Y3CS [C2/m, no. 12] by DFT (PBEsol) -> shear modulus 54 GPa, Young's modulus 133 GPa